Formula  System  Theory  Remark  Result
α-cristobalite SiO2(101) with 4.9 single silanols per nm²  band of the O-H stretch of weakly hydrogen-bonded OH bonded to Si (2 modes per cell) at the reacting site after the step O-H* + SiMe3(NMe2) → O-SiMe3* + HNMe2, 1.6 nm² cell  rev-vdW-DF2  not checked against measurements; the product may have lower forms  per-cell infrared absorption intensity for light polarized normal to the surface 77 km/mol
hydroxylated m-HfO2(-111) with 2.3 terminal and 2.3 bridging OH groups per nm²  band of the bend of CH bonded to two C and Hf (mixed with the C-C stretch of CH bonded to two C and Hf; the 3rd highest in wavenumber of 6 such; 4 modes per cell) at the reacting site after the step O-H* + HfCp2Cl2 → O-Hf(C5H5)2Cl* + HCl, 1.3 nm² surface cell  r2SCAN+rVV10  not checked against measurements; the product may have lower forms  per-cell infrared absorption intensity for light polarized normal to the surface 2.0 km/mol
clean Ru(0001) surface  band of the C-H stretch of CH3 bonded to N (the 4th highest in wavenumber of 4 such; one mode per cell) at the reacting site after the step Ti(NMe2)4 → Ti(NMe2)3* + NMe2*, 1.0 nm² surface cell  r2SCAN+rVV10  not checked against measurements; the product may have lower forms  per-cell infrared absorption intensity for light polarized normal to the surface 0.8 km/mol
Si(100)-(2×1), with one H on each dimer atom  band of the C-H stretch of CH2 bonded to C and N (the highest in wavenumber of 4 such; one mode per cell) at the reacting site after the step Si-H* + Hf(NEt2)4 → Si-Hf(NEt2)3* + HNEt2, 1.2 nm² cell  PBEsol  not checked against measurements; the product may have lower forms; rough, from few k-points  IR intensity per cell summed over both in-plane directions 5.2 km/mol
β-Si3N4(0001) with NH2 and NH coverages of 6.0 and 6.0 nm⁻²  band of the Si-N stretch of NH2 bonded to Si (the higher in wavenumber of 2 such; 2 modes per cell) at the reacting site after the step N-H* + Hf(NEtMe)4 → N-Hf(NEtMe)3* + HNEtMe, 1.5 nm² surface cell  PBEsol  not checked against measurements; the product may have lower forms  per-cell infrared absorption intensity for light polarized normal to the surface 16 km/mol
amorphous InGaZnO4 with 6.9 OH per nm²  band of the bend of OH bonded to Ga (mixed with the bend of OH bonded to two Zn; the higher in wavenumber of 2 such; one mode per cell) at the reacting site after the step O-HfCl3* + H2O → O-HfCl2(OH)* + HCl (earlier: HfCl4 binds at O-H and loses Cl as HCl), 1.2 nm² cell  PBEsol  not checked against measurements; one small patch, and a learned potential made the glass; other bonds also changed, which the equation doesn't show; the product may have lower forms  per-cell infrared absorption intensity for light polarized normal to the surface 0.4 km/mol
clean Mo(110) surface  band of the symmetric C-H stretch of CH3 bonded to C (one mode per cell) at the reacting site after the step ZnEt2 → ZnEt* + Et*, 1.1 nm² surface cell  rev-vdW-DF2  not checked against measurements; the product may have lower forms  per-cell infrared absorption intensity for light polarized normal to the surface 3.8 km/mol
Ge(110) with adsorbed H covering the rest of the surface  band of the Ge-H stretch of GeH bonded to three Ge (one mode per cell) beside the reacting site before the step SiH4(g) → SiH3* + H* (at two bonded surface atoms (bare Ge and bare Ge)), 1.4 nm² surface cell  r2SCAN+rVV10  not checked against measurements  per-cell infrared absorption intensity for light polarized normal to the surface 17 km/mol
hydroxylated m-ZrO2(001) with 7.5 bridging OH/nm²  band of the bend of OH bonded to two Zr (the 3rd highest in wavenumber of 3 such; 2 modes per cell) at the reacting site before the step O-H* + HfCl4 → O-HfCl3* + HCl, 1.1 nm² surface cell  PBEsol  not checked against measurements; less sure, as it couples to atoms that were held  per-cell infrared absorption intensity for light polarized normal to the surface 15 km/mol
clean Ir(111) surface  band of the symmetric Si-C stretch of CH3 bonded to Si (one mode per cell) at the reacting site after the step SiHMe3 → SiMe3* + H*, 1.0 nm² surface cell  PBEsol  not checked against measurements; the product may have lower forms  per-cell infrared absorption intensity for light polarized normal to the surface 7.7 km/mol
hydroxylated α-Al2O3(0001) surface with 15.3 bridging OH groups per nm²  band of the rock of CH3 bonded to Si (mixed with the bend of OH bonded to two Al; the highest in wavenumber of 3 such; 3 modes per cell) at the reacting site before the step O-SiMe3* + TiCl4 → O-TiCl3* + SiMe3Cl (earlier: SiMe3(NMe2) binds at O-H and loses NMe2 as HNMe2), 1.4 nm² surface cell  rev-vdW-DF2  not checked against measurements  per-cell infrared absorption intensity for light polarized normal to the surface 36 km/mol